Simulation summary

Crystal & Space group & Case & Theory & Substitutional energy [eV] \\
\hline
orthorhombic BeCdSe$_2$ & Pmc2$_1$, orthorhombic & As$_\text{Se}$ defect (site 1 of 2), 1 in 16 & GGA-PBEsol & 2.12 \\